α-quartz silica (0001) (No. 154), 5.5 Å thick by DFT-LDA (remark: doubtful: it includes the strain energy of another functional's geometry) → surface energy per unit area 2.51 J/m² [expt.: SiO2 (quartz, P3121): mean surface energy 0.78 J/m² (powder)]
InGaAsBi (11-20) (No. 160), 8.8 Å thick by PET-OMAD-S (machine-learned potential) → surface energy per unit area 0.41 J/m²
sudburyite (palladium antimonide) (No. 194), (11-20) slab, 6.1 Å thick by DFT-LDA → surface energy per unit area 1.09 J/m²
L12 TaIr3 (Pm-3m), (111) surface, 9.1 Å film by WC (remark: doubtful: it includes the strain energy of another functional's geometry) → surface energy per unit area 2.96 J/m²
ordered Ga0.8Al0.2As (100) (No. 44), 4.0 Å thick by DFT (PBE) (remark: doubtful: it includes the strain energy of another functional's geometry) → surface energy per unit area 0.47 J/m²
α-germanium telluride (11-20), 16.6 Å thick by DFT (PBE) (remark: doubtful: it includes the strain energy of another functional's geometry) → surface energy per unit area 0.19 J/m²
hcp palladium (10-10) (No. 194), 19.2 Å thick by revPBE → surface energy per unit area 1.18 J/m² [expt.: Pd (fcc, Fm-3m): mean surface energy 2.1 J/m²]
Al2NP (11-20) (No. 160), 6.9 Å thick by PET-OMat-S (machine-learned potential) → surface energy per unit area 0.50 J/m²
Sc2AlN3 (010) (No. 15), 13.9 Å thick by PET-OMat-S (machine-learned potential) → surface energy per unit area 2.41 J/m²
GaAl4P3As2 (100) (No. 44), 7.9 Å thick by DFT (PBEsol) (remark: doubtful: it includes the strain energy of another functional's geometry) → surface energy per unit area 0.88 J/m²
monoclinic niobium ditelluride (010) (No. 12), 3.6 Å thick by MACE-MPA-0 (machine-learned potential) (remark: doubtful) → surface energy per unit area 0.35 J/m²
BaMg2N2 (110) (No. 10), 8.0 Å thick by r2SCAN+D4 (remark: doubtful: it includes the strain energy of another functional's geometry) → surface energy per unit area 0.27 J/m²